We ran rev-vdW-DF2 on Fe4RuIrAl6 in I4/mmm (remark: doubtful: it includes the strain energy of another functional's geometry) and found that its E_mix (ref. Fe2IrAl3 and Fe2RuAl3, both P4/mmm) is -6.622 meV per atom.